tetragonal MnCo2Ga3 (P4/mmm), -3.6% biaxial strain in (110), no Poisson relaxation | r2SCAN+rVV10 | net magnetic moment 0.41 μB/atom
rhombohedral Sc2Co3Pt (R-3m) | r2SCAN meta-GGA | net magnetic moment 0.56 μB/atom
Fe3CoMn2 (P4/mmm), at 5 GPa | DFT (PBEsol) (remark: doubtful) | net magnetic moment 0.43 μB/atom
rhombohedral Ca2Rh3Li (R-3m) | r2SCAN+D3(BJ) | net magnetic moment 0.15 μB/atom